Computed values

anatase TiO2 co-doped with 1 Sc and 1 Sb on Ti sites per 8 formula units, lowest in energy of the arrangements tried, relaxed to σij = 0, Cm space group by r2SCAN+rVV10 (remark: not checked against measurements) => mean bond length of Ti 1.948 Å, shortest bond of Ti 1.895 Å, effective coordination number of Ti 5.9, largest displacement of Ti from its ideal site 0.09 Å, mean bond length of Sc 2.065 Å, shortest bond of Sc 2.026 Å
anatase TiO2 co-doped with 1 Y and 1 Sb on Ti sites per 8 formula units, most favorable arrangement found, P1 symmetry, no external stress by r2SCAN+rVV10 (remark: not checked against measurements) => mean bond length of Ti 1.939 Å, shortest bond of Ti 1.765 Å, effective coordination number of Ti 5.7, largest displacement of Ti from its ideal site 0.29 Å, mean bond length of Y 2.214 Å, shortest bond of Y 2.137 Å
anatase TiO2 with 1 Al for Ti and 1 V for Ti in 8 formula units, lowest arrangement found, stress-free, space group P2 by r2SCAN+rVV10 (remark: not checked against measurements) => mean bond length of Ti 1.938 Å, shortest bond of Ti 1.883 Å, effective coordination number of Ti 5.9, largest displacement of Ti from its ideal site 0.10 Å, mean bond length of Al 1.901 Å, shortest bond of Al 1.860 Å
anatase-type TiO2 containing 1 interstitial H and 1 Ti-site Gd for every 8 formula units, most favorable arrangement found, P1 symmetry, no external stress by r2SCAN+rVV10 (remark: not checked against measurements) => mean bond length of Ti 1.940 Å, shortest bond of Ti 1.837 Å, effective coordination number of Ti 5.7, largest displacement of Ti from its ideal site 0.30 Å, mean bond length of Gd 2.246 Å, shortest bond of Gd 2.154 Å
anatase TiO2 co-doped with 1 Y and 1 P on Ti sites per 8 formula units, lowest in energy of the arrangements tried, relaxed to σij = 0, Cm space group by r2SCAN+rVV10 (remark: not checked against measurements; the anatase cell is partly reconstructed) => mean bond length of Ti 1.922 Å, shortest bond of Ti 1.850 Å, effective coordination number of Ti 5.4, largest displacement of Ti from its ideal site 0.79 Å, mean bond length of Y 2.279 Å, shortest bond of Y 2.210 Å
Sc-doped brookite TiO2 (2 Sc on Ti sites and 1 oxygen vacancy per 8 f.u.), most stable ordering identified (P-1), optimized at zero stress by r2SCAN+rVV10 (remark: not checked against measurements; the brookite cell's phonons weren't tested) => mean bond length of Ti 1.881 Å, effective coordination number of Ti 4.7, mean bond length of Sc 2.097 Å, effective coordination number of Sc 5.9
anatase-type TiO2 containing 1 interstitial H and 1 Ti-site In for every 8 formula units, lowest in energy of the arrangements tried, relaxed to σij = 0, Cm space group by r2SCAN+rVV10 (remark: not checked against measurements) => mean bond length of Ti 1.942 Å, effective coordination number of Ti 5.7, mean bond length of In 2.117 Å, effective coordination number of In 5.7, mean bond length of H 0.979 Å, effective coordination number of H 1
brookite TiO2 with 2 Al for Ti and 2 Cl for O in 8 formula units, most favorable arrangement found, P21 symmetry, no external stress by r2SCAN+rVV10 (remark: not checked against measurements; the brookite cell's phonons weren't tested) => mean bond length of Ti 1.948 Å, effective coordination number of Ti 5.4, mean bond length of Al 1.828 Å, effective coordination number of Al 4.2
anatase TiO2 with 1 Sr for Ti and 1 O vacancy in 8 formula units, lowest arrangement found, stress-free, space group P1 by r2SCAN+rVV10 (remark: not checked against measurements; the anatase cell is probably only metastable; the anatase cell is partly reconstructed) => mean bond length of Ti 1.895 Å, shortest bond of Ti 1.746 Å, effective coordination number of Ti 4.9, largest displacement of Ti from its ideal site 0.98 Å, mean bond length of Sr 2.493 Å, shortest bond of Sr 2.358 Å
TiO2 in the rutile structure with Al on 2 of the Ti sites and 1 O site left vacant in 16 formula units, SG Cm, 1 SQS cell, unstressed by r2SCAN+rVV10 (remark: not checked against measurements) => mean bond length of Ti 1.936 Å, shortest bond of Ti 1.742 Å, effective coordination number of Ti 5.6, largest displacement of Ti from its ideal site 0.40 Å, mean bond length of Al 1.904 Å, shortest bond of Al 1.854 Å
rutile TiO2 with 1 Al for Ti and 1 Ta for Ti in 8 formula units, lowest arrangement found, (110) film clamped to the lattice of SnO2, space group Cm by r2SCAN+rVV10 (remark: not checked against measurements; functionals give different space groups; for one orientation of the dopants) => mean bond length of Ti 1.934 Å, shortest bond of Ti 1.770 Å, effective coordination number of Ti 4.7, largest displacement of Ti from its ideal site 0.41 Å, mean bond length of Al 1.971 Å, shortest bond of Al 1.900 Å
anatase TiO2 with 2 Ga for Ti and 2 Cl for O in 8 formula units, lowest arrangement found, stress-free, space group P21 by r2SCAN+rVV10 (remark: not checked against measurements; the anatase cell is probably only metastable) => mean bond length of Ti 1.918 Å, shortest bond of Ti 1.729 Å, effective coordination number of Ti 5.1, largest displacement of Ti from its ideal site 0.45 Å, mean bond length of Ga 1.864 Å, shortest bond of Ga 1.827 Å